Computed values

With PBEsol, we obtain for an atomic H adsorbate on the (0001)-oriented surface of Ru in P6_3/mmc (hcp-hollow adsorption of H at the close-packed B ledge (triangular riser), binding to 1 Ru in the edge row and 2 in the terrace, line density 1/(8.1 Å), unreconstructed (01-19) vicinal face, terraces of mean width 10.5 Å bounded alternately by A and B ledges) (remark: not checked against measurements; on a coarse k-mesh; may be a saddle) an energy relative to the most stable step site of 0.19 eV.

Calculations on the reaction NH2* → NH* + H* (decomposition of an adsorbed fragment; the group's H moves to a surface N atom that is three or more bonds from its site, and its N atom bonds to a surface Ga atom that is two bonds from its site) at two bonded surface atoms (Ga-NH2 and N-H) on otherwise clean GaN(11-20) (1.14 nm² cell) with RPBE//r2SCAN+rVV10 (remark: not checked against measurements) yield an energy of the products relative to the reactants of 1.62 eV and a ΔEr to the product at the lowest-energy site found of 1.34 eV.

With r2SCAN-D4/SMD//B3LYP-D4, we obtain for the aqueous cleavage of the Si-O bond of Si(OH)2F-OSi(OH)3 (a cluster model of SiO2) by water (helped by acetic acid) (3 further explicit waters, etchant at 1 mol/L, an alternative to the lowest path found, associative path) (remark: this method missed its lab check) a Gibbs energy of activation at 25 °C taken as the largest increase from the reactants or any preceding minimum of 62.9 kJ mol⁻¹.

With scalar-relativistic PBE0, we obtain for an isolated pair of neutral Ca and Nb atoms (lowest electronic state found, relative to the separate atoms) (remark: not checked against measurements) an interaction energy at a separation of 0.25 Å of 8719.9 eV, an interaction energy at a separation of 0.3 Å of 5764.8 eV, an interaction energy at a separation of 0.35 Å of 3996.0 eV, an interaction energy at a separation of 0.4 Å of 2757.6 eV, an interaction energy at a separation of 0.45 Å of 1969.1 eV and an interaction energy at a separation of 0.5 Å of 1452.8 eV.

With r2SCAN+rVV10, we obtain for AlCl3 on 4H-polytype SiC(0001) whose top Si atoms each carry one H (non-dissociative adsorption, θ = 1.02 nm⁻²) a shortest interfacial Al-H bond, adsorbate Al to substrate H of 2.05 Å and a maximum adsorption-induced Al–Cl bond length change of 0.018 Å.

Calculations on a Ga atom (bonded to 4 O at 1.82 to 1.88 Å) (the lower in coupling of 2 such) in a-InGaZnO4 at a low density of 5.24 g/cm³ (pristine, quenched model 7) with r2SCAN with semicore states (remark: such values missed their lab check; a learned potential made the glass) yield a ⁷¹Ga quadrupole coupling C_Q (eQV_zz/h) of -13.5 MHz.

With r2SCAN-D4//ωB97X-D3(BJ), we obtain for the gas-phase protolysis Mo(CH2CHCH2)Cp(CO)2 + HI → Mo(CH2CHCH2)I(CO)2 + CpH (remark: the same calculation in ωB97M-V missed its lab check on activation energies; DFT didn't confirm the whole path; the saddle lies below the separated products; part of the path wasn't followed, so the barrier may be higher) an enthalpy of the singlet transition state relative to the separated reactants at 298 K of 73.1 kJ mol⁻¹.

With HSE06-D3(BJ)//r2SCAN+rVV10, we obtain for the reaction Si-H* + MoOCl4 → Si-Cl* + MoHOCl3 on H-terminated Si(100)-(2×1), one H per surface dimer atom (simulation cell cross-section 1.18 nm²) (remark: r2SCAN+rVV10 missed its lab check on barriers) a saddle-point energy relative to the isolated reactants of -0.12 eV.

With ωB97M-V//ωB97X-D3(BJ), we obtain for gaseous BeH2 (name: beryllium dihydride) (remark: not checked against measurements) a vertical IE of 11.93 eV and a first adiabatic ionization energy (cation fragmented but still loosely held together) of 10.49 eV.

Calculations on Si substituting for Al at the Σ7 (321)[-111] symmetric tilt grain boundary in CsCl-type RuAl (solute coverage of one atom per 1.00 nm²) with RPBE (remark: not checked against measurements) yield a solute binding energy at the most stable site relative to a substitutional site in bulk RuAl, negative if bound of -0.25 eV.

With RPBE//rev-vdW-DF2, we obtain for atomic Cl adsorbed on Al/Ni-terminated NiAl(110) precovered with 7.5 AlCl per nm² (cell cross-section 0.94 nm^2) (remark: the same calculation in rev-vdW-DF2 missed its lab check on clean surfaces; the layer rearranges into a higher form than its reference, and a lower one may exist; an adsorbed state may be short-lived) a binding energy to the surface (negative if bound) of -1.40 eV and a change in adsorption energy relative to the clean surface (positive = weaker binding) of 1.37 eV.

Calculations on LuPdAl in P-62m (r2SCAN structure) with LAK yield an average Fermi velocity of 5.92 ×10⁵ m/s.

Calculations on the EI fragmentation pathway PO + e⁻ → P⁺ + O + 2e⁻ (gas phase) with PBE0-D3(BJ)//ωB97X-D3(BJ) (remark: not checked against measurements) yield a thermodynamic threshold energy at 0 K of 16.46 eV.

Calculations on the reaction Mo(CO)6 → Mo(CO)5* + CO at a full inhibitor layer of (dimethylamino)dimethyl(octyl)silane (bound by SiMe2(nOct)(NMe2) + H* → SiC10H23* + C2H7N; 2.7 per nm²), less one molecule per cell, on amorphous Al2O3 surface with an OH density of 7.2 nm⁻² (simulation cell cross-section 1.11 nm²) with HSE06-D3(BJ)//r2SCAN+rVV10 (remark: not checked against measurements; an unconfirmed saddle; one patch of a glass that a learned potential made; the slab has a lower form) yield a saddle-point energy relative to the isolated reactants of 1.20 eV and a ΔE‡ (from the adsorbed state) of 1.82 eV.

With PBEsol (partly with r2SCAN force constants) + T-matrix and Boltzmann transport, we obtain for a substitutional magnesium impurity at the silicon site in β-Si3N4 (defect charge -2, conc. 1E20 cm-3, w/o free-carrier scattering, directional avg.) (remark: the same calculation in r2SCAN missed its lab check on dopants that give free carriers; this method makes the pure crystal's conductivity far too high) a lattice thermal conductivity at 300 K with defect scattering from the mass difference only of 162 W/m·K.

Calculations on the aqueous cleavage of the Sn-O bond of Sn(OH)3-OSi(OH)3 (a cluster model of a silicate of Sn) by H3PO4 (3 further explicit waters, etchant at 1 mol/L, a path on which the metal first binds the new group) with LC-ωPBE-D3(BJ)/SMD//B3LYP-D4 (remark: this method missed its lab check; the vibrations don't confirm a saddle; includes the metal's uptake of water; the metal may hold too few waters; forms with a further bridge, which can be much lower, were left out) yield a free energy at 25 °C of the third activated complex (cleavage of the Sn-O bond) with the separated reactants taken as zero of -17.2 kJ mol⁻¹.

Calculations on an In atom (bonded to 6 O at 2.11 to 2.31 Å) (the highest in coupling of 3 such) in amorphous In2O3 (defect-free, quenched sample 3) with r²SCAN (remark: such values missed their lab check, which had only other elements; a learned potential made the glass) yield an indium-115 quadrupolar coupling C_Q of 203 MHz and a quadrupole asymmetry parameter η of 0.33.

With r2SCAN+rVV10, we obtain for a surface C atom (bonded to 3 H, and to C of the adsorbate; 2.0 Å below the adsorbate-free surface's top heavy atom) beside reacted hexafluorobutadiene (turned into C5H3F6 (with CH3 from the slab, on Si)) on SiO2(101) (α-cristobalite, OSiMe3: 2.4 nm⁻², OH: 2.4 nm⁻²) (coverage 0.61 × 10¹⁴ cm⁻²) (remark: one of several forms of this termination; other products may be lower) a C-H bond distance of 1.09 Å and a C–C bond length to the adsorbate of 1.50 Å.

With optB88-vdW//rev-vdW-DF2, we obtain for the N(CH3)2* ⟶ CH3NCH2* + H* dissociation on the mixed Ru/Si-terminated (110) facet of RuSi (CsCl type) (remark: not checked against measurements) a reaction energy for separately adsorbed reactants and products of 0.24 eV.

With PBEsol, we obtain for Al(111) with In in a quarter of its top layer (remark: the added element's arrangement is assumed) a work function φ of 4.08 eV.

Calculations on gaseous NbO(OH)⁻ (quartet, anion of: hydroxooxoniobium) with ωB97X-D3(BJ) (remark: a ground state's spin is unsure) yield a harmonic normal-mode frequency no. 1 of 6 counted from the lowest of 158 1/cm, a harmonic normal-mode frequency no. 2 of 6 counted from the lowest of 287 1/cm, a harmonic normal-mode frequency no. 3 of 6 counted from the lowest of 431 1/cm, a harmonic normal-mode frequency no. 4 of 6 counted from the lowest of 558 1/cm, a harmonic normal-mode frequency no. 5 of 6 counted from the lowest of 921 1/cm and a harmonic normal-mode frequency no. 6 of 6 counted from the lowest of 3957 1/cm.

With LAK, we obtain for SrZn11 in I4_1/amd (r²SCAN geometry) an average Fermi velocity of 8.63 ×10⁵ m/s.

Calculations on one added water molecule (whole or as two hydroxyls) in amorphous Ga-Zn oxide (Ga:Zn = 2:1) (at a site beside a void where it rests at charge 0 as two hydroxyls, with O bonded to Ga at 1.87 Å, Zn at 2.12 Å, and O bonded to Ga at 1.92 Å, Zn at 2.05 Å, Zn at 2.16 Å, Fermi level at the conduction band minimum, against water vapour) with HISS (remark: a learned potential made the glass; not checked against measurements, and a related check on crystals missed; without dispersion; one site in one model; includes a lasting rearrangement of the glass) yield a formation energy of the defect in the 0 charge state of -1.06 eV.

With r2SCAN+rVV10, we obtain for Ti(NMe2)4 adsorbed on bare β-Ga2O3(010) (non-dissociative adsorption, θ = 0.73 nm⁻²) (remark: partly dissociated, with a bond stretched by over 18%; the surface is metastable, as it has a lower form; a bond of the surface opens) a net charge of the adsorbed species by Bader partitioning of 0.38 e and a change in vacuum level on adsorption of -0.92 eV.

Calculations on a Si3≡C• dangling bond near the Al2O3/4H-SiC(0001) interface (1.0 Å into the 4H-SiC from interface 2, the C face, (000-1), of 4H-SiC against Al2O3, Fermi level at the VBM of 4H-SiC, against H2 molecules) with HISS (remark: one site in one model; not checked against measurements) yield a formation energy in charge state +1, referenced to the H-passivated site of 2.19 eV, a formation energy in charge state 0, referenced to the H-passivated site of 2.04 eV and a formation energy in charge state -1, referenced to the H-passivated site of 3.86 eV.

Calculations on an O atom (bonded to 1 In, 1 Ga and 2 Zn; 3.30 Å from the defect) at an O vacancy holding one H (charge -1; as H on metal; the missing O was bonded to 1 Ga and 3 Zn; nearest metals Ga at 1.7 Å, Zn at 2.0 Å, Zn at 2.7 Å, Zn at 3.1 Å and Zn at 3.2 Å) in amorphous In-Ga-Zn oxide (In:Ga:Zn = 1:3:6) with HSE06 on r2SCAN geometries (remark: such values missed their lab check; a learned potential made the glass; it may ionize in a larger cell; metals trap two of the electrons, and in HSE06 such forms are almost never as stable as charge +1) yield an oxygen-17 quadrupolar coupling C_Q of -3.28 MHz.

With PBEsol + Kubo-Greenwood, we obtain for a random distribution of interstitial carbon in W in Im-3m (concentration of 6.0 per 100 host sites, no thermal vibrations, isotropic average) (remark: not checked against measurements; spin-orbit coupling, which is left out, would probably raise it) a ρ_res of 38.7 uOhm cm and a residual resistivity per unit defect concentration of 6.5 μΩ cm per % of sites.

Calculations on Mg-substituted rutile TiO2 (16-f.u. supercell, 1 Mg_Ti, 1 oxygen vacancy) (clamped single-domain crystal at 0 K, lowest-energy atomic arrangement found, optimized at zero stress, space group Cm, referred to ideal rutile axes a ≤ b) with PBEsol (remark: the same calculation in r2SCAN+rVV10 missed its lab check; the cell is polar, so this may be a frozen ferroelectric's response; undoped rutile TiO2 comes out much too soft) yield a minimum principal static relative permittivity of 134, an intermediate principal value of the static permittivity tensor of 167 and a static relative permittivity εr (maximum principal value) of 277.

With HSE06 on r2SCAN+rVV10 geometries, we obtain for antipolar orthorhombic (Pbca) HfO2 with Mn on 3.12% of the cation sites and compensating vacancies on 1.56% of the O sites (stress-free, one quasi-random Hf31MnO63 cell) (remark: not checked against measurements) a highest occupied energy level vs. that of the polar Pca2_1 polymorph, aligned on the anions of -0.17 eV and a ΔEC relative to the polar Pca21 phase (aligned at the anions) of 0.02 eV.

With PBEsol ΔSCF on r2SCAN geometries, we obtain for a hydrogen interstitial defect neighboring a hydrogen interstitial defect in zinc-blende BN (charge 0, atom: B with 4 N at 1.54 to 1.61 Å, 1.6 Å from the defect) (remark: such values missed their lab check, which had only other elements) an EB(B 1s) − EB(B 1s, perfect crystal) of 0.25 eV.

Calculations on the surface step PH* -> H* + P* on MnP-type RhSi (011), Si-terminated, in the b < a < c axis setting with RPBE//rev-vdW-DF2 yield an activation barrier relative to the adsorbed reactant of 0.56 eV.

With PBEsol ΔSCF on r2SCAN+rVV10 geometries, we obtain for a Cl atom (bonded to Si) of intact adsorbed SiCl4 on surface-hydroxylated m-HfO2(-111) (2.3 OH_t and 2.3 OH_br per nm²) (coverage 0.76 × 10¹⁴ cm⁻²) (remark: its lab check passed, but had no case like this; at best metastable, as a reacted form is lower) a Cl 2p3/2 BE (vs. E_vac of the adsorbate-free surface, one-point calibration to experiment) of 204.85 eV.